rVV10 run on ordered In₀.₆₂₅Ga₀.₃₇₅Se₀.₅S₀.₅ in P1, triclinic finished: a-axis length = 3.912 angstrom, lattice parameter b = 6.791 angstrom, c = 16.80 angstrom